At the HSEsol level, Ni<sub>2</sub>B (I4/mcm) shows a N(E) within ~0.4 eV of E<sub>F</sub> of 0.369 states/eV per atom.
At the DFT (PBEsol) level, a neutral Ru-on-Ta antisite (site 4 of 4) in Ta15Ru (Pm-3m) (32-atom cell, Ru-rich) shows a formation energy E<sub>f</sub> of -0.9 eV.
According to DFT (PBEsol), Te on the Se site (next to 1 Nb and 2 Se) in a sheet of NbSe<sub>5</sub> (1 out of 30) (remark: doubtful) has a work function of 4.3 eV.
At the hybrid DFT (HSE06) level, the Al<sub>2</sub>AgSrSi(010) surface (Imm2) (6.6 Å slab) shows a N(E) within ~0.2 eV of E<sub>F</sub> of 0.312 states/eV per atom.